| compound | symmetry | case | method | remark | result |
|---|---|---|---|---|---|
| cesium hexafluorohafnate | No. 164 | Al_{Hf} | DD-RSH-CAM | further charges may be stable | E(1+/0) - E_VBM 2.16 eV; E_CBM - E(1+/0) 11.35 eV; E(0/1-) - E_VBM 5.08 eV; E_CBM - E(0/1-) 8.43 eV |
| Nb2Pd3Se8 | Pbam | Pd on Nb's site | HSE06 | - | E(0/1-) - E_VBM 0.66 eV; E_CBM - E(0/1-) 0.35 eV |